ScCo<sub>4</sub>Al<sub>8</sub> intermetallic [#139] | DFT-LDA | DOS near E<sub>F</sub> (about ±0.4 eV) 0.706 states/eV per atom
NbPt<sub>2</sub>Pd<sub>6</sub> intermetallic [#12], (001) slab, film thickness 17.7 Å | HISS | work function Φ 5.00 eV
HfZr3Pt4Pd8 [I4/mmm] | DFT (PBEsol) | formation enthalpy -0.95 eV/atom
barium lanthanum telluride BaLa<sub>2</sub>Te<sub>4</sub> [#63], Bi<sub>Te</sub> center (next to 2 Ba and 2 La), sublattice concentration 1/16 | HSE06 hybrid DFT | length of lattice vector a 4.635 Å | unit cell dimension b 15.20 Å | lattice parameter c 15.90 Å | ⟨d<sub>NN</sub>⟩ (dopant site, 4-fold coordination) 3.433 Å | per-atom volume change ΔV/V<sub>0</sub> 0.640 %
uranium cobalt silicide U<sub>2</sub>Co<sub>3</sub>Si [#194], (10-10) slab, film thickness 13.1 Å | rVV10 | work function Φ 3.73 eV
lithium scandium iodide LiScI<sub>4</sub> [#12], atomically thin sheet, 4 layers thick | sX-LDA | electron affinity 4.45 eV
calcium gallium oxide CaGa<sub>4</sub>O<sub>7</sub> [#15], S<sub>O</sub> center (site 1 of 4), sublattice concentration 1/14 | HSE06 hybrid DFT | theoretical largest E<sub>g</sub> near the Fermi energy 3.238 eV | theoretical highest occupied to lowest unoccupied eigenvalue gap 3.238 eV
NbW2AlN4 [P3m1] | PET-OMat-S (machine-learned potential) (remark: doubtful: the cell is unstable against strain in DFT) | G<sub>H</sub> 34.36 GPa | E<sub>VRH</sub> 98.32 GPa | C<sub>11</sub> 285.2 GPa | C<sub>12</sub> 187.4 GPa | C<sub>13</sub> 185.2 GPa | C<sub>33</sub> 512.5 GPa
Pd<sub>5</sub>Al<sub>6</sub> intermetallic [#12] | r2SCAN meta-GGA | length of lattice vector a 7.436 Å | unit cell dimension b 12.65 Å | lattice parameter c 4.260 Å
Hf<sub>3</sub>CP [#63] | r2SCAN meta-GGA | DOS near E<sub>F</sub> (about ±0.4 eV) 0.347 states/eV per atom
Co2Ru4Ge2Si [Amm2] | HSE06 hybrid DFT (remark: doubtful: the cell isn't fully relaxed) | DOS near E<sub>F</sub> (about ±0.4 eV) 0.404 states/eV per atom | DOS spin polarization near E<sub>F</sub> -10.20 % | largest local magnetic moment (spin contribution) 2.218 μ_B | mixing enthalpy with respect to P-62m Ru<sub>6</sub>Ge<sub>2</sub>Si and P-62m Co<sub>6</sub>Ge<sub>2</sub>Si -205.2 meV per atom
Cu<sub>2</sub>GeS<sub>3</sub> [#44], Sn<sub>Ge</sub> center, sublattice concentration 1/5 | DFT (PBEsol) | energy of substitution 0.03 eV